Computed values

When MgGeO3 (phase not stated) is measured, the formation enthalpy is -1208.3 kJ/mol, or -2.5046 eV/atom (298 K). Calculations on MgGeO3 (magnesium metagermanate) [Cm, No. 8] with PBE (remark: doubtful: it includes the strain energy of another functional's geometry) yield a formation enthalpy of -1.94 eV per atom.